RuPdSi4 (space group R-3m), neutral Si-on-Pd antisite, 24-atom cell by DFT (PBEsol) => density of states within about 0.4 eV of the Fermi energy 0.362 states/eV per atom